Computed values

Within r2SCAN meta-GGA, the O-H pair (O(i)–H(i)) in 4H-silicon carbide (P6_3mc, #186) (4H polytype, charge +1, Cs symmetry, atom: the defect's H, with 1 C as neighbours) is found to have a single-atom (Einstein) wavenumber (stiffest axis, with all other atoms held) of 2937 cm-1, a single-atom (Einstein) wavenumber (middle axis, with all other atoms held) of 1485 cm-1 and a single-atom (Einstein) wavenumber (softest axis, with all other atoms held) of 1036 cm-1.
Within r2SCAN meta-GGA, the P-Ga pair (P(Si)–Ga(Si)) in α-quartz silica (charge 0, C1 symmetry, atom: the defect's P, with 4 O as neighbours) is found to have a single-atom (Einstein) wavenumber (stiffest axis, with all other atoms held) of 830 cm-1, a single-atom (Einstein) wavenumber (middle axis, with all other atoms held) of 728 cm-1 and a single-atom (Einstein) wavenumber (softest axis, with all other atoms held) of 723 cm-1.
Within r2SCAN meta-GGA, Au on Si's site next to interstitial F in diamond cubic Si (Fd-3m) (charge 0, C1 symmetry, atom: the defect's F, with 1 Si as neighbours) (remark: the ground state's spin is unsure; further local modes may be missing) is found to have a single-atom (Einstein) wavenumber (stiffest axis, with all other atoms held) of 675 cm-1, a single-atom (Einstein) wavenumber (middle axis, with all other atoms held) of 116 cm-1 and a single-atom (Einstein) wavenumber (softest axis, with all other atoms held) of 99 cm-1.
The Zr-C pair (Zr(Hf)–C(O)) in monoclinic hafnium oxide (charge +3, at a 3-fold site of O, C1 symmetry, atom: the defect's C, with 2 O, 2 Hf and 1 Zr as neighbours) was studied in r2SCAN meta-GGA, where its single-atom (Einstein) wavenumber (stiffest axis, with all other atoms held) equals 843 cm-1, its single-atom (Einstein) wavenumber (middle axis, with all other atoms held) equals 779 cm-1 and its single-atom (Einstein) wavenumber (softest axis, with all other atoms held) equals 483 cm-1.
The vacancy-Si pair (v(Al)–Si(Al)) in corundum (alumina) (charge -2, C3 symmetry, atom: the defect's Si, with 6 O as neighbours) was studied in HSE06 at r2SCAN's lattice, where its single-atom (Einstein) wavenumber (stiffest axis, with all other atoms held) equals 533 cm-1.
Mg on Ga's site next to interstitial H in wurtzite GaN (P63mc) (charge 0, Cs symmetry, atom: the defect's H, with 1 N as neighbours) was studied in r2SCAN meta-GGA, where its single-atom (Einstein) wavenumber (stiffest axis, with all other atoms held) equals 3207 cm-1, its single-atom (Einstein) wavenumber (middle axis, with all other atoms held) equals 1008 cm-1 and its single-atom (Einstein) wavenumber (softest axis, with all other atoms held) equals 980 cm-1.
The Si-Mg pair (Si(N)–Mg(Si)) in beta-silicon nitride (P6_3/m, #176) (charge +3, C1 but nearly Cs symmetry, atom: the defect's Si, with 4 N as neighbours) was studied in r2SCAN meta-GGA (remark: may depend on the cell's size and k-points), where its single-atom (Einstein) wavenumber (stiffest axis, with all other atoms held) equals 705 cm-1, its single-atom (Einstein) wavenumber (middle axis, with all other atoms held) equals 590 cm-1 and its single-atom (Einstein) wavenumber (softest axis, with all other atoms held) equals 438 cm-1.
The H-Si pair (H(i)–Si(Ga)) in CuAu-I ordered In0.5Ga0.5As (P-4m2, #115) (In and Ga in alternate (001) planes (the real alloy is mostly random), charge 0, Cs symmetry, atom: the defect's Si, with 1 H and 4 As as neighbours) was studied in r2SCAN meta-GGA, where its single-atom (Einstein) wavenumber (stiffest axis, with all other atoms held) equals 374 cm-1, its single-atom (Einstein) wavenumber (middle axis, with all other atoms held) equals 353 cm-1 and its single-atom (Einstein) wavenumber (softest axis, with all other atoms held) equals 346 cm-1.